Compound  Case  Theory  Bader charge of N (mean over 3 atoms 2.1 Å from the defect's centre) [e]  Bader charge of N (one atom 2.2 Å from the defect's centre) [e]  Bader charge of Si (mean over 2 atoms 2.9 Å from the defect's centre) [e]  Bader charge of Si (mean over 2 atoms 3.0 Å from the defect's centre) [e]  Bader charge of N (one atom 3.1 Å from the defect's centre) [e]  Bader charge of Si (mean over 2 atoms 3.1 Å from the defect's centre) [e]
beta-silicon nitride  Ag_Si, charge state -3  r2SCAN  -2.17  -2.19  3.08  3.08  -2.32  3.09